1. Cu2PdMg8 (C2/m): r2SCAN interband imaginary permittivity ε″ at 3 eV 5.7, interband imaginary permittivity ε″ at 5 eV 2.0
2. LiBaLuSe3 (Cmcm): r2SCAN+rVV10 shifted to the HSE06 gap long-wavelength index of refraction 2.41, electronic dielectric constant 5.79, refractive index at 589 nm 2.55, Δn (long-wavelength limit) 0.059, birefringence at a wavelength of 589 nm 0.086, direct absorption edge (α = 1 μm⁻¹) 2.88 eV
3. Cs3OsH7 (Fmm2): r2SCAN cell volume per atom 17.8 A^3/atom
4. NiPd3Zn (C2/m): r2SCAN magnetic moment 0.24 μ_B/atom
5. Ca2InGaO5 (Cmc21): r2SCAN minimum Ga–O interatomic distance 1.83 Å, minimum In–O interatomic distance 2.14 Å, minimum Ca–O interatomic distance 2.31 Å
6. In3PdCa2 (Pmm2): r2SCAN CIELAB lightness L* 83, CIE 1976 a* coordinate -6, b* (CIELAB color) 11, CIELAB chroma 12
7. C15H11FO (P-1): r2SCAN+rVV10 n(C 2p) per atom summed over filled states 2.8, centroid of the occupied C 2p PDOS (E_VBM = 0) -4.65 eV, n(H 1s) per atom summed over filled states 0.7, centroid of the occupied H 1s PDOS (E_VBM = 0) -5.65 eV, n(O 2p) per atom summed over filled states 4.6, centroid of the occupied O 2p PDOS (E_VBM = 0) -2.81 eV
8. TaTi2C3 (Pnma): r2SCAN cell volume per atom 10.5 A^3/atom